DFT results

- C$_{2}$GeSn (space group Cm): LDA average volume per atom 13.5 A^3/atom